Calculated properties

1. hydroxylated α-cristobalite SiO2(101) (single silanols, 4.9 OH/nm²), C atom (in C8H19MoN2; bonded to 3 H and C; one of 6 alike) of the adsorbed product of the step O-Mo(NtBu)2(NMe2)* → O-MoH(NtBu)2* + MeN=CH2 (earlier: Mo(NtBu)2(NMe2)2 binds at O-H and loses NMe2 as HNMe2), θ = 0.61 nm⁻²: PBEsol ΔSCF on r2SCAN+rVV10 geometries (remark: its lab check passed, but had no case like this; the product may have lower forms) core-level C 1s binding energy (from the vacuum level of the adsorbate-free surface, calibrated to one measured line) 290.00 eV